Simulation summary

| crystal | space group | case | method | remark | result |
|---|---|---|---|---|---|
| ScSbSe3 | P21/m | +1.6% (001) biaxial strain, out-of-plane dimension fixed | HSE06+D3 | - | calculated Eg 1.21 eV |
| Mn6Al2O | P-3m1 | - | r²SCAN | doubtful | formation energy per atom -0.45 eV per atom |